{"compound": "Si3≡Si• dangling bond near the HfO₂/Si(001) interface", "system": "0.7 Å into the Si from interface 2, the lower (001) face of Si against HfO2, total charge 0, reaction: Si-Cl + H2O → Si-OH + HCl", "method": "HISS", "remark": "one path at one site in one model; an end point may not be fully relaxed; the path dips below its end; not checked against measurements", "energy of the transition state relative to the final state [eV]": 1.30, "energy difference between final and initial states, E_f − E_i [eV]": -0.29}
{"compound": "bare Cu2O(111)", "system": "etch step *Cu + *OH + HBr(g) → *Cu-Br + H2O(g) (HBr turning OH into H2O; once the site has reacted with 1 HBr), 1.24 nm² cell", "method": "HSE06-D3(BJ)//r²SCAN+rVV10", "remark": "not checked against measurements; a barrierless path may exist; a higher saddle may lie on the way; the saddle covers only a later part of the step; the saddle covers only part of the step; the surface is metastable, as it has a lower form", "reverse activation energy relative to the adsorbed products [eV]": 1.19}